Computed values

MgSc2N [R-3m] by MACE-MPA-0 (machine-learned potential) → formation energy -0.98 eV per atom
Co4Ni [Immm, no. 71] by HSE06 (remark: doubtful: the cell isn't fully relaxed) → formation energy -0.17 eV per atom
Hf5GeN8 [R-3m, no. 166] by PBEsol+SOC (remark: doubtful: it includes the strain energy of another functional's geometry) → formation energy -1.39 eV per atom
BaLaCuSe3 [Cmcm, no. 63] by optB88-vdW (remark: doubtful: it includes the strain energy of another functional's geometry) → formation energy -1.71 eV per atom
CsNaGe2H6 [Pm, no. 6] by r2SCAN → formation energy -0.12 eV per atom
Ba2SbAsO7 [Imma, no. 74] by r²SCAN+D3(BJ) (remark: doubtful: it includes the strain energy of another functional's geometry) → formation energy -2.16 eV per atom
Cu2CdSiS2Te2 [C2, no. 5] by HSE06 → formation energy -0.45 eV per atom
GaAl7P8 [P3m1] by LDA (remark: doubtful: it includes the strain energy of another functional's geometry) → formation energy -0.60 eV per atom
AuPd2Sn [P3m1, no. 156] by LDA (remark: doubtful: it includes the strain energy of another functional's geometry) → formation energy 0.01 eV per atom
LiInSnTe3Se [P1, no. 1] by rMS-RPBEl (remark: doubtful: it includes the strain energy of another functional's geometry) → formation energy -0.46 eV per atom
Cd2SnSiSb4 [I-4, no. 82] by r2SCAN → formation energy -0.04 eV per atom
TaPdAl [I4mm, no. 107] by SOGGA → formation energy -0.54 eV per atom
Zn2Cd2Se2TeS [P1, no. 1] by HSE06 → formation energy -0.76 eV per atom
CoPb2I6 [C2/m, no. 12] by r2SCAN (remark: doubtful: it includes the strain energy of another functional's geometry) → formation energy -0.72 eV per atom
MgCdHg3O5 [P1] by LDA → formation energy -0.97 eV per atom
CdInBiTe [R3m, no. 160] by HSE06 (remark: doubtful: it includes the strain energy of another functional's geometry) → formation energy -0.31 eV per atom